Simulation summary

formula  case  theory  remark  result
bare TiN(100)  C atom (bonded to H and 2 C; one of 5 alike) of intact adsorbed PhSH, coverage 0.86 per nm²  r²SCAN ΔSCF on r²SCAN+rVV10 geometries  not checked against measurements  core-level C 1s binding-energy shift (relative to C bonded to H and 2 C in gaseous PhSH, a mean over 5 such atoms, after adding the adsorbate-free surface's work function) -2.52 eV; initial-state part of the C 1s shift (relative to C bonded to H and 2 C in gaseous PhSH, a mean over 5 such atoms, after adding the adsorbate-free surface's work function) 0.53 eV; final-state (screening) part of the C 1s shift (relative to C bonded to H and 2 C in gaseous PhSH, a mean over 5 such atoms, after adding the adsorbate-free surface's work function) -3.05 eV
a-InGaZnO4 with OH coverage of 6.9 nm⁻²  C atom (in C12H29N3Ta; bonded to 2 H, N and C; one of 4 alike) of the adsorbed product of the step O-H* + Ta(NtBu)(NEt2)3 → O-Ta(NtBu)(NEt2)2* + HNEt2, coverage 0.86 per nm²  PBEsol ΔSCF on r²SCAN+rVV10 geometries  not checked against measurements; one small patch, and a learned potential made the glass; the surface is metastable, as it has a lower form; the product may have lower forms  core-level C 1s binding-energy shift (relative to C bonded to 2 H, N and C in gaseous Ta(NtBu)(NEt2)3, a mean over 6 such atoms) -0.64 eV
ZrO2(-111) (monoclinic, hydroxylated, bridging OH at 4.5 nm⁻²)  C atom (bonded to H, 2 C and Hf; C-C 1.46 Å, C-Hf 2.42 Å) of intact adsorbed HfCp2Cl2, coverage 0.75 per nm²  r²SCAN ΔSCF on r²SCAN+rVV10 geometries  not checked against measurements; partly dissociated, with a bond stretched by over 18%; at best metastable, as a reacted form is lower; a bond of the surface opens  core-level C 1s binding-energy shift (relative to C bonded to H, 2 C and Hf in gaseous HfCp2Cl2) -2.42 eV; initial-state part of the C 1s shift (relative to C bonded to H, 2 C and Hf in gaseous HfCp2Cl2) -1.26 eV; final-state (screening) part of the C 1s shift (relative to C bonded to H, 2 C and Hf in gaseous HfCp2Cl2) -1.16 eV
uncovered (0001) face of ruthenium  C atom (bonded to H and 2 C, and to 2 Ru of the surface) of intact adsorbed (benzene)(1,3-cyclohexadiene)ruthenium, coverage 0.99 per nm²  RPBE ΔSCF on r²SCAN+rVV10 geometries  not checked against measurements; partly dissociated, with a bond stretched by over 18%  core-level C 1s binding-energy shift (relative to C bonded to H, 2 C and Ru in gaseous Ru(C6H6)(chd), a mean over 6 such atoms, after adding the adsorbate-free surface's work function) -0.81 eV
GaAs(110) (clean surface)  C atom (bonded to H, O and 2 C) of intact adsorbed iPrOH, coverage 0.74 per nm²  PBEsol ΔSCF on r²SCAN+rVV10 geometries  not checked against measurements  C 1s BE shift referenced to C bonded to H, O and 2 C in gas-phase iPrOH -0.36 eV
bare Ge(100) slab with p(2×2) dimer buckling  C atom (bonded to 3 H and Al; one of 2 alike) of intact adsorbed AlMe2Cl, coverage 0.78 per nm²  r²SCAN ΔSCF on r²SCAN+rVV10 geometries  not checked against measurements; at best metastable, as a reacted form is lower  C 1s BE shift from the vapor-phase Me2AlCl value for C with bonds to 3 H and Al -1.85 eV; initial-state component of the C 1s core-level binding energy shift, referenced to C bonded to 3 H and Al in isolated gas-phase AlMe2Cl -0.34 eV; screening contribution to the C 1s CLS relative to gas-phase DMACl (C bonded to 3 H and Al) -1.51 eV
uncovered (110) face of tantalum  C atom (bonded to 3 H and C; one of 2 alike) of intact adsorbed iPrOH, coverage 0.81 per nm²  r²SCAN ΔSCF on r²SCAN+rVV10 geometries  not checked against measurements; at best metastable, as a reacted form is lower  core-level C 1s binding-energy shift (relative to C bonded to 3 H and C in gaseous iPrOH, a mean over 2 such atoms, after adding the adsorbate-free surface's work function) -0.38 eV; initial-state part of the C 1s shift (relative to C bonded to 3 H and C in gaseous iPrOH, a mean over 2 such atoms, after adding the adsorbate-free surface's work function) 1.62 eV; final-state (screening) part of the C 1s shift (relative to C bonded to 3 H and C in gaseous iPrOH, a mean over 2 such atoms, after adding the adsorbate-free surface's work function) -2.00 eV
model 4 of SiO2 on polar 4H-SiC surfaces  C atom (bonded to 1 C at 1.64 Å and 3 Si at 1.91 to 1.94 Å; 1.5 Å from the defect's centre; 1.3 Å into the 4H-SiC from the interface at the Si face (0001) of 4H-SiC) at a regular C-C bond with added NH (charge 0; 0.1 Å into the 4H-SiC from the interface at the Si face (0001) of 4H-SiC) in a stack  r²SCAN ΔSCF on HSE06 geometries  atoms' shifts narrowly missed their lab check; one small model of the interface; a bond of the stack has broken; the named bond stays whole, and another breaks  C 1s core-level shift (CLS) referenced to the same atom in the defect-free cell -0.10 eV